## rhombohedral Sr8SnPbO12 [R-3, rhombohedral], uniaxial strain ε = -2% along [11-20]
DFT-r2SCAN results
mean atomic volume: 15.7 Å³ per atom

## As2TeSeBr2 [Pm]
PET-OMat-S+D3(BJ) (machine-learned potential) results
mean atomic volume: 27.6 Å³ per atom

## orthorhombic GaAlO3 [Cmc21, orthorhombic]
MACE-MPA-0+D3(BJ) (machine-learned potential) results
mean atomic volume: 10.1 Å³ per atom

## FeNb2S6 [Cm]
r2SCAN+rVV10 results
mean atomic volume: 18.3 Å³ per atom